Relaxed structures from a DFT study of a 4-layer stack of GaS in AbbA BccB CbbC BaaB stacking; sites lettered from the bottom, anions in capitals

They can include metastable forms, forms that only their symmetry keeps from distorting, and reference structures, such as a clean host or a free molecule. Many lattices were held, and may come from another functional.

A free-standing sheet (8 Ga and 8 S atoms), relaxed in r2SCAN+rVV10:
16
Lattice="3.0972 -1.7882 0 3.0972 1.7882 0 0 0 42" pbc="T T F"
S 0 0 7.037
Ga 2.065 0 8.114
Ga 2.065 0 10.551
S 0 0 11.627
S 2.065 0 14.811
Ga 4.13 0 15.886
Ga 4.13 0 18.323
S 2.065 0 19.399
S 4.13 0 22.601
Ga 2.065 0 23.676
Ga 2.065 0 26.113
S 4.13 0 27.189
S 2.065 0 30.373
Ga 0 0 31.449
Ga 0 0 33.886
S 2.065 0 34.963

A free-standing sheet (8 Ga and 8 S atoms), relaxed in rev-vdW-DF2:
16
Lattice="3.1181 -1.8002 0 3.1181 1.8002 0 0 0 43" pbc="T T F"
S 0 0 7.548
Ga 2.079 0 8.641
Ga 2.079 0 11.094
S 0 0 12.188
S 2.079 0 15.296
Ga 4.157 0 16.389
Ga 4.157 0 18.842
S 2.079 0 19.934
S 4.157 0 23.067
Ga 2.079 0 24.159
Ga 2.079 0 26.612
S 4.157 0 27.705
S 2.079 0 30.812
Ga 0 0 31.904
Ga 0 0 34.358
S 2.079 0 35.451

A free-standing sheet (8 Ga and 8 S atoms), relaxed in optB86b-vdW:
16
Lattice="3.1107 -1.796 0 3.1107 1.796 0 0 0 43" pbc="T T F"
S 0 0 7.509
Ga 2.074 0 8.605
Ga 2.074 0 11.055
S 0 0 12.151
S 2.074 0 15.287
Ga 4.148 0 16.382
Ga 4.148 0 18.832
S 2.074 0 19.928
S 4.148 0 23.073
Ga 2.074 0 24.169
Ga 2.074 0 26.618
S 4.148 0 27.715
S 2.074 0 30.848
Ga 0 0 31.944
Ga 0 0 34.394
S 2.074 0 35.489

A free-standing sheet (8 Ga and 8 S atoms), relaxed in LDA:
16
Lattice="3.059 -1.7661 0 3.059 1.7661 0 0 0 42" pbc="T T F"
S 0 0 7.303
Ga 2.039 0 8.385
Ga 2.039 0 10.795
S 0 0 11.878
S 2.039 0 14.894
Ga 4.079 0 15.977
Ga 4.079 0 18.387
S 2.039 0 19.471
S 4.079 0 22.529
Ga 2.039 0 23.613
Ga 2.039 0 26.023
S 4.079 0 27.107
S 2.039 0 30.121
Ga 0 0 31.205
Ga 0 0 33.614
S 2.039 0 34.697
